Computed values

Calculations on an O vacancy near the interface of Al2O3 on Al0.25Ga0.75N(0001) (2.7 Å into the amorphous Al2O3 from interface 1, the Ga face, (0001), of Al0.25Ga0.75N against Al2O3, at a site bonded to 4 Al) with HISS (remark: one site in one model; shallow levels aren't counted; includes a wider rearrangement of the stack; a lower structure may be missing) yield a lowest-energy charge state with the Fermi level at the Al₀.₂₅Ga₀.₇₅N valence band edge of 2 e and a stable charge state at the CBM of Al₀.₂₅Ga₀.₇₅N of 0.00 e.

Calculations on an unsaturated bond on a Si atom bonded to three N atoms, close to the interface of Si₃N₄ on the polar faces of Al₀.₂₅Ga₀.₇₅N (5.1 Å into the amorphous Si3N4 from interface 2, the N face, (000-1), of Al0.25Ga0.75N against Si3N4) with r2SCAN (remark: one site in one model; shallow levels aren't counted) yield a lowest-energy charge state with the Fermi level at the Al₀.₂₅Ga₀.₇₅N valence band edge of 1 e and a stable charge state at the CBM of Al₀.₂₅Ga₀.₇₅N of -1 e.

Calculations on a near-interface N dangling bond with three Ga back bonds for SiO₂ on polar-oriented Al₀.₂₅Ga₀.₇₅N (1.1 Å into the Al0.25Ga0.75N from interface 2, the N face, (000-1), of Al0.25Ga0.75N against SiO2) with TASK (remark: one site in one model; shallow levels aren't counted; the defect moves or rebonds away from this site) yield a lowest-energy charge state with the Fermi level at the Al₀.₂₅Ga₀.₇₅N valence band edge of 1 e and a stable charge state at the CBM of Al₀.₂₅Ga₀.₇₅N of -1 e.